Simulation summary

Compound & System & Method & Remark & Result \\
\hline
bare β-Si3N4(10-10) & C atom (bonded to 3 H and N; one of 2 alike) of intact adsorbed HNMe2, coverage 0.76 per nm² & r²SCAN+rVV10 & a bond of the surface opens & bond length C-H 1.09 Å; bond length C-N 1.50 Å; height above the adsorbate-free surface's top heavy atom 2.7 Å \\
(101) surface of α-cristobalite SiO$_{2}$ with a single-silanol density of 4.9 nm⁻² & C atom (bonded to 2 H, N and C; one of 6 alike) of intact adsorbed Al(NEt2)3, coverage 0.61 per nm² & r²SCAN+rVV10 & at best metastable, as a reacted form is lower & bond length C-H 1.10 Å; bond length C-N 1.47 Å; bond length C-C 1.51 Å; height above the adsorbate-free surface's top heavy atom 2.1 Å \\
clean NiSi(010) (Pnma setting, b the shortest axis) & C atom (bonded to H and 2 C, and to Ni of the surface) of intact adsorbed pyrrole, coverage 0.89 per nm² & r²SCAN+rVV10 & the thin slab distorts; the surface is metastable, as it has a lower form & bond length C-H 1.08 Å; shortest bond length C-C 1.38 Å; longest bond length C-C 1.50 Å; bond length C-Ni (to the surface) 2.17 Å; height above the adsorbate-free surface's top heavy atom 2.0 Å \\
pristine Ir(111) & C atom (bonded to H and 2 C) of intact adsorbed HfCp(NMe2)3, coverage 0.98 per nm² & r²SCAN+rVV10 & partly dissociated, with a bond stretched by over 18% & bond length C-H 1.08 Å; shortest bond length C-C 1.36 Å; longest bond length C-C 1.46 Å; height above the adsorbate-free surface's top heavy atom 2.9 Å \\
bare Al(111) & C atom (in CH3; bonded to 3 H, and to Al of the surface) of the adsorbed product of the step AlMe2(OiPr) → AlMe(OiPr)* + Me*, coverage 0.91 per nm² & r²SCAN+rVV10 & the product may have lower forms & bond length C-H 1.09 Å; bond length C-Al (to the surface) 2.01 Å; height above the adsorbate-free surface's top heavy atom 2.6 Å \\
hydroxylated (1$\bar{1}$02)-oriented α-Al$_{2}$O$_{3}$ slab with 4.1 singly coordinated and 4.1 bridging OH groups per nm² & C atom (in C5H7O2; bonded to H and 2 C) of reacted acetylacetone (enol) (split into C5H7O2 (on Al) and H (on O)), coverage 0.82 per nm² & r²SCAN+rVV10 & other products may be lower & bond length C-H 1.08 Å; bond length C-C 1.42 Å; height above the adsorbate-free surface's top heavy atom 1.7 Å \\
Si(111)-2×2 with adatoms plus rest atoms, clean & C atom (bonded to H and 2 C, and to Si of the surface) of intact adsorbed pyridine, coverage 0.65 per nm² & r²SCAN+rVV10 & the real surface's full reconstruction is left out & bond length C-H 1.09 Å; bond length C-C 1.49 Å; bond length C-Si (to the surface) 2.04 Å; height above the adsorbate-free surface's top heavy atom 2.0 Å \\
OH-terminated m-ZrO$_{2}$($\bar{1}$11) (4.5 bridging OH nm⁻²) & C atom (bonded to 2 H, C and Ga; C-C 1.52 Å, C-Ga 2.03 Å) of intact adsorbed GaEt3, coverage 0.75 per nm² & r²SCAN+rVV10 & a bond of the surface opens & bond length C-H 1.10 Å; height above the adsorbate-free surface's top heavy atom 1.1 Å \\